DFT results

We ran r²SCAN on Dy3(SeO3)4F [P6_3mc] and found that its average QTAIM charge of Dy is 2.32 e, its average QTAIM charge of Se is 2.09 e, its average QTAIM charge of O is -1.21 e and its average QTAIM charge of F is -0.82 e.
We ran r²SCAN+U+rVV10 on MnTcBr6 [P-31m] and found that its average QTAIM charge of Mn is 1.34 e, its average QTAIM charge of Tc is 1.39 e and its average QTAIM charge of Br is -0.46 e.